Simulation summary

a single Ru adatom on TiN(111), with a full layer of O in the places of the next N by r²SCAN+rVV10 (remark: an idealized termination) => d_min(adatom–O) at the lowest-energy adsorption site 2.10 angstrom, vertical distance above the outermost atom of the clean surface, at the minimum-energy site 1.04 angstrom, Bader charge in the most favourable adsorption site 0.64 e, adatom local spin magnetic moment, magnitude, by Hirshfeld analysis at the energetically most favorable site 1.98 μ_B
bare Rh(111) surface, Zr atom (bonded to 4 Cl, and to 4 Rh of the surface) of intact adsorbed ZrCl4, coverage 1.01 per nm² by r²SCAN ΔSCF on r²SCAN+rVV10 geometries (remark: its lab check passed, but had no case like this; its calibration, in a metal, may not carry over; less sure for a transition metal in a compound) => EB(Zr 3d5/2) (EF = 0, calibrated to one experimental line) 180.33 eV
the gas-phase reaction Ir(EtCp)(chd) → Ir(EtCp) + chd, chd: 1,3-cyclohexadiene by PBE0-D3(BJ) => minimum Ir-C distance to the leaving ligand in the reactant 2.104 angstrom, upper end of the range of Ir–C distances to the leaving ligand in the optimized reactant structure 2.123 angstrom, total Wiberg-Mayer bond order to the leaving ligand 1.97, net Bader charge on the leaving group in the reactant -0.31 e, vertical electronic dissociation energy (unrelaxed fragments) 708 kJ mol⁻¹
Si₃N₄ (amorphous, surface NH₂: 4.3 nm⁻², surface NH: 4.3 nm⁻²), etch step (*N)3Si(NH2) + HF(g) → (*N)3SiF + NH3(g) (HF replacing NH2), at the Si that starts bonded to N at 1.72, N at 1.75, N at 1.77 and N at 1.77 Å, whose 1.72 Å bond breaks, 1.16 nm² cell by transition-state theory on HSE06-D3(BJ)//r²SCAN+rVV10 with a CCSD(T) cluster correction (remark: r2SCAN+rVV10 missed its lab check on barriers; its edge-sharing tetrahedra may be unusually reactive; one patch of a glass that a learned potential made; one site of one small amorphous model; the surface is metastable, as it has a lower form) => log10 of the reaction rate per free site in s⁻¹ from the gas phase at 1 Torr and 250 °C -1.7, log10 of the reaction rate per free site in s⁻¹ from the gas phase at 1 Torr and 600 °C -0.2, log10 of the rate constant in s⁻¹ for reaction from the adsorbed state at 25 °C -7.5, log10 of the rate constant in s⁻¹ for reaction from the adsorbed state at 250 °C 1.0, log10 of the rate constant in s⁻¹ for reaction from the adsorbed state at 600 °C 5.4